Simulation summary

According to r2SCAN+rVV10, a Mo monomer on Al(110) has a distance to the nearest Al atom (at the easiest hop's saddle) of 2.46 Å, a height above the clean surface's outermost atom (at the easiest hop's saddle) of 0.57 Å and a magnitude of its Hirshfeld spin moment (at the easiest hop's saddle) of 0.51 μB.

According to r2SCAN+rVV10, a single Cu adatom on one layer of pseudomorphic Al on Ru(0001) (remark: the added element's arrangement is assumed) has a distance to the nearest Al atom (at its lowest site) of 2.37 Å, a height above the clean surface's outermost atom (at its lowest site) of 1.72 Å, a magnitude of its Hirshfeld spin moment (at its lowest site) of 0.00 μB and an energy in the hcp hollow less that in the fcc hollow of -0.014 eV.

According to r2SCAN+rVV10, a single Cu adatom on W(110) with Al in a quarter of its top layer (remark: the added element's arrangement is assumed) has a distance to the nearest Al atom (at the easiest hop's saddle) of 2.37 Å, a height above the clean surface's outermost atom (at the easiest hop's saddle) of 1.74 Å, a Bader charge (at the easiest hop's saddle) of -0.45 e and a magnitude of its Hirshfeld spin moment (at the easiest hop's saddle) of 0.00 μB.

At the r2SCAN+rVV10 level, an Au adatom on bare AlN(101̄0) shows a distance to the nearest Al atom (at the easiest hop's saddle) of 2.64 Å, a height above the clean surface's outermost atom (at the easiest hop's saddle) of 1.70 Å, a Bader charge (at the easiest hop's saddle) of -0.50 e and a magnitude of its Hirshfeld spin moment (at the easiest hop's saddle) of 0.39 μB.

At the r2SCAN+rVV10 level, a single Cu adatom on Mo(110) with Al in a quarter of its top layer (remark: the added element's arrangement is assumed) shows a distance to the nearest Al atom (at the easiest hop's saddle) of 2.37 Å, a height above the clean surface's outermost atom (at the easiest hop's saddle) of 1.80 Å, a Bader charge (at the easiest hop's saddle) of -0.49 e and a magnitude of its Hirshfeld spin moment (at the easiest hop's saddle) of 0.00 μB.